Within r²SCAN, the (110) surface of WMo9 [P4/mmm] (8.9 Å film) is found to have a surface energy of 3.1 J/m2.
Within HSE, the (100) surface plane of Ru3Ga2Al [Cmmm] (8.4 Å thick) (remark: doubtful: it includes the strain energy of another functional's geometry) is found to have a surface energy of 2.2 J/m2.